r²SCAN+D3(BJ) run on Pd3Pt3S11Cl (space group C2/m), pair in the middle configuration finished: shortest Cl···Cl pair distance d_min = 4.671 Å